diamond cubic Si in Fd-3m, Al on Si's site next to interstitial Cr, charge 0, spin 5/2, about C3v symmetry, nucleus: Si with 4 Si at 2.32 to 2.36 Å, 4.83 Å from the atom with the most spin, mean of 3 alike / DD-PBE0 on HSE06 geometries (remark: the isotropic part lacks core polarization) / isotropic HFCC of ²⁹Si -5.72 MHz / anisotropic HF interaction constant b for ²⁹Si (defined by A∥ = a + 2b) -0.40 MHz
3C-silicon carbide, O atom occupying a C lattice site (OC), 3C polytype, charge +1, spin 1/2, about Td symmetry, nucleus: Si with 4 C at 1.87 to 1.89 Å, 3.09 Å from the atom with the most spin, mean of 12 alike / HSE06 (remark: the cell is far too small for this state; the isotropic part lacks core polarization) / isotropic HFCC of ²⁹Si -0.72 MHz / anisotropic HF interaction constant b for ²⁹Si (defined by A∥ = a + 2b) -0.68 MHz